Calculated properties

Within DFT-r2SCAN, MgHfW3O12 (space group P213) is found to have an atomic volume of 19.2 Å^3/atom. monoclinic Cs$_2$GaTaSe$_4$S (space group C2, monoclinic) was studied in r2SCAN+rVV10, where its computed energy gap equals 0.47 eV. monoclinic Li$_8$Sn$_{11}$SBr$_{32}$ (space group C2/m, monoclinic) was studied in HSEsol, where its theoretical density equals 4.03 g/cm³. Within DFT-r2SCAN, rhombohedral KMg$_4$P$_3$ (space group R$\bar{3}$m, rhombohedral) is found to have a modulus of rigidity of 31 GPa and an E-modulus of 75 GPa. triclinic MnSc$_4$Cr$_5$ReO$_{28}$ (space group P1, triclinic) was studied in r2SCAN+rVV10, where its net magnetic moment μ equals 0.00 μ_B/atom. Within DFT-r2SCAN, tetragonal HfGeTe (space group P4/nmm, tetragonal) is found to have a bulk modulus B of 40 GPa. Within DFT-r2SCAN, orthorhombic SrAl$_2$C$_2$ (space group Pnma, orthorhombic) is found to have a modulus of rigidity of 97 GPa and an E-modulus of 231 GPa. Within DFT-r2SCAN, MnRhPdGa (space group P21/m) is found to have a modulus of rigidity of 67 GPa and an E-modulus of 179 GPa. hexagonal Ba$_9$Ge$_3$N$_{10}$ (space group P6$_3$/m, hexagonal) was studied in DFT-HSE06, where its computed energy gap equals 0.93 eV. ZnN4H8Cl2 (space group C2/m) was studied in r2SCAN+rVV10, where its net magnetic moment μ equals 0.00 μ_B/atom. Measurements on Bi2O3 (P21/c) find a cohesive energy of 1735.6 kJ/mol (298.15 K, enthalpy of atomisation at 298 K). Measurements on Bi2O3 (bismite, P21/c) find a density of 9200 kg/m³ (298 K). rhombohedral Bi$_2$O$_3$ (space group R$\bar{3}$, rhombohedral) was studied in DFT-r2SCAN, where its theoretical density equals 8.33 g/cm³, its E$_{compound}$ − E$_{competing}$ phases equals 45 meV/atom and its E$_{coh}$ equals 3.86 eV atom⁻¹. The H interstitial in rhombohedral WBS$_3$ (space group R3m, rhombohedral) was studied in the study of a defect (r2SCAN+rVV10, against HSE06's band edges), where its E$_f$(defect) at E$_F$ = (E$_V$ + E$_C$)/2 for the most favorable chemical potentials equals 2.36 eV. Within r2SCANh, orthorhombic Li$_2$ZnSi$_2$Te$_2$Se$_4$ (space group Fdd2, orthorhombic) is found to have a computed energy gap of 2.94 eV. MgNi4O8 (space group R-3m) was studied in r2SCAN+U, where its atomic volume equals 10.4 Å^3/atom. Within DFT-r2SCAN, La3Lu3MoSn2 (space group P-62m) is found to have a computed energy gap of 0.00 eV. Within r2SCAN+rVV10, monoclinic PbSn$_3$Nb$_4$O$_{12}$F$_4$ (space group P2/c, monoclinic) is found to have an atomic volume of 13.6 Å^3/atom. Within r2SCAN+U+rVV10, trigonal CoO$_2$ (space group P$\bar{3}$1m, trigonal) is found to have a sliding energy barrier of 4.20 meV Å⁻² and an interlayer sliding barrier (at the harder gap if there are two) of 4.20 meV Å⁻². As at the Se position in hexagonal Lu$_3$CuSiSe$_7$ (space group P6$_3$, hexagonal) was studied in the study of a defect (r2SCAN, against HSE06's band edges), where its E$_f$(defect) at E$_F$ = (E$_V$ + E$_C$)/2 for the most favorable chemical potentials equals 0.85 eV. Within r2SCAN with the RPA's correction, the neutral In vacancy in tetragonal BaPt$_2$In$_2$ (space group I4/mmm, tetragonal) is found to have a RPA-corrected E$_f$(V_In) of 1.69 eV. Within DFT-r2SCAN, tetragonal GaVO$_4$ (space group I$\bar{4}$, tetragonal) is found to have a self-trapped hole level depth of 1.66 eV and a self-trapped hole (STH) binding energy of 0.73 eV. Within r2SCAN+rVV10, BiAl2Se4 (space group P4/nnc) is found to have an E$_{form}$ of -0.85 eV atom⁻¹. Within DFT-r2SCAN, orthorhombic HfZrTiSi$_4$SbSe (space group Amm2, orthorhombic) is found to have a modulus of rigidity of 87 GPa and an E-modulus of 206 GPa. Within DFT-r2SCAN, monoclinic ZnBe$_{15}$Se$_{16}$ (space group C2/m, monoclinic) is found to have a net magnetic moment μ of 0.00 μ_B/atom. AgHg2InS4 (space group I-42m) was studied in r2SCAN+rVV10, where its atomic volume equals 24.9 Å^3/atom.